Simulation summary

Q: What does DFT-r2SCAN give for a Zn atom (bonded to 4 O; 3.46 Å from the defect) at an O vacancy (charge +2; the missing O was bonded to 1 In and 2 Ga; nearest metals In at 2.1 Å, Ga at 2.6 Å, Ga at 2.7 Å, Ga at 2.8 Å and Zn at 3.0 Å) in InGaZnO4 in the amorphous state (remark: such values missed their lab check; a learned potential made the glass; includes a lasting rearrangement of the glass)?
A: The ⁶⁷Zn quadrupolar coupling constant C_Q is 31.6 MHz and the quadrupolar asymmetry parameter ηQ is 0.75.